Computed values

r2SCAN+U predicts that Ni2Mn3Cr(PO4)6 (P1) has a net spin moment of 0.03 Bohr magnetons per atom.
r2SCAN+U gives Mg2FeNb2O8 (C2/c) a net spin moment of 0.31 Bohr magnetons per atom.